DFT results

We ran PBEsol on a two-dimensional (2D) nanosheet of NbSeS (remark: doubtful) and found that its work function is 5.78 eV.
We ran LDA on a two-dimensional (2D) nanosheet of ZrTaSe₄ and found that its work function is 5.20 eV.
When a sheet of PtSeTe (-0.5% biaxial strain in its plane) is calculated with LDA (remark: doubtful), the work function is 5.27 eV.
We ran LDA on a two-dimensional (2D) nanosheet of iron selenide (FeSe) (remark: doubtful) and found that its work function is 4.59 eV.
When a two-dimensional (2D) nanosheet of titanium diselenide (TiSe₂) is calculated with LDA, the work function is 5.58 eV.
We ran PBEsol on a two-dimensional (2D) nanosheet of VSeTe (uniaxial strain of +3% in the sheet plane, transverse to the shortest primitive vector, no Poisson relaxation) (remark: doubtful) and found that its work function is 5.29 eV.
When a two-dimensional (2D) nanosheet of GeSSe is calculated with LDA, the work function is 5.84 eV.
When a two-dimensional (2D) nanosheet of tungsten diselenide (WSe₂) is calculated with PBEsol, the work function is 4.96 eV.
We ran PBE on a two-dimensional (2D) nanosheet of ordered GeS₀.₅Se₁.₅ and found that its work function is 5.64 eV.
When a two-dimensional (2D) nanosheet of Sn₂TeSSe₂ (+0.75% equibiaxial in-plane strain) is calculated with HSEsol (remark: doubtful), the work function is 5.56 eV.
We ran PBE on a sheet of MgSiSe3 (remark: doubtful) and found that its work function is 6.20 eV.
We ran WC on a two-dimensional (2D) nanosheet of niobium diselenide (NbSe₂) (uniaxial strain of +2% parallel to the shortest primitive vector) and found that its work function is 5.65 eV.
When a two-dimensional (2D) nanosheet of WHfTe₄ (at the lattice parameters of WMoTe₄) is calculated with PBE, the work function is 4.40 eV.
We ran PBEsol on a sheet of CoTiO2Br2 (-1% uniaxial strain in its plane, at right angles to a shortest lattice vector) (remark: doubtful) and found that its work function is 5.72 eV.
When a two-dimensional (2D) nanosheet of HfSnS₂Te₂ is calculated with RPBE (remark: doubtful), the work function is 5.24 eV.
We ran PBEsol on a sheet of C (+4% uniaxial strain in its plane, at right angles to a shortest lattice vector, other dimensions held) (remark: doubtful) and found that its work function is 4.47 eV.
We ran PBEsol on a two-dimensional (2D) nanosheet of ZrHfSe₂Te₂ (at the lattice parameters of ZrTiSe₂Te₂) (remark: doubtful) and found that its work function is 4.79 eV.
When a sheet of ZrSnSe4 (on the lattice of TiSnSe4) is calculated with LDA, the work function is 5.71 eV.
When a two-dimensional (2D) nanosheet of InSbTe₃ is calculated with PBE, the work function is 5.12 eV.
When a two-dimensional (2D) nanosheet of SrHfTe₆ is calculated with PBEsol (remark: doubtful), the work function is 5.09 eV.
When a two-dimensional (2D) nanosheet of WVSe₂Te₂ is calculated with r2SCAN+rVV10 (remark: doubtful), the work function is 4.78 eV.
When a two-dimensional (2D) nanosheet of lanthanum tritelluride (LaTe₃) is calculated with PBE, the work function is 5.07 eV.
When a two-dimensional (2D) nanosheet of TiSnSe₄ is calculated with rSCAN, the work function is 6.01 eV.
We ran PBEsol on a two-dimensional (2D) nanosheet of TaSnSe₄ and found that its work function is 5.29 eV.